| crystal | symmetry | method | formation energy per atom [eV per atom] |
|---|---|---|---|
| FeRuSi2 | No. 51 | r2SCAN | -0.42 |